DFT results

Compound, Space group, Theory, Result
Sr₃Au₄In₇, "C2/m, no. 12", DFT-r2SCAN, maximum ρλ over the transport axes 34.5 ×10⁻¹⁶ Ω m²
Ta₃W₃B₄, "Amm2, no. 38", DFT-r2SCAN, maximum ρλ over the transport axes 16.0 ×10⁻¹⁶ Ω m²
Hf₄InGaP₂, "P-6m2, no. 187", DFT-r2SCAN, maximum ρλ over the transport axes 34.6 ×10⁻¹⁶ Ω m²
La₈Co₂Ag₃, "C2/m, no. 12", DFT-r2SCAN, maximum ρλ over the transport axes 33.5 ×10⁻¹⁶ Ω m²; degree of transport spin polarisation -5 %
ScTiPt6, P4/mmm, DFT-r2SCAN, maximum ρλ over the transport axes 20.6 ×10⁻¹⁶ Ω m²
Y₂Ni₃RhAs₄, "P-4m2, no. 115", DFT-r2SCAN, maximum ρλ over the transport axes 39.0 ×10⁻¹⁶ Ω m²
Ag2Zn2Al3, C2/m, DFT-r2SCAN, maximum ρλ over the transport axes 18.0 ×10⁻¹⁶ Ω m²
Ca₃Au₉Al₂, "Immm, no. 71", DFT-r2SCAN, maximum ρλ over the transport axes 21.7 ×10⁻¹⁶ Ω m²
GdCo₃, "R-3m, no. 166", DFT-r2SCAN, maximum ρλ over the transport axes 24.6 ×10⁻¹⁶ Ω m²; degree of transport spin polarisation -51 %
Y3Ni2Rh2Si4, Immm, DFT-r2SCAN, maximum ρλ over the transport axes 30.3 ×10⁻¹⁶ Ω m²
LaRh2SnP, P4/nmm, DFT-r2SCAN, maximum ρλ over the transport axes 23.6 ×10⁻¹⁶ Ω m²
Ba₇In(BO₃)₆, "R-3, no. 148", DFT-r2SCAN, maximum ρλ over the transport axes 494 ×10⁻¹⁶ Ω m²; degree of transport spin polarisation -100 %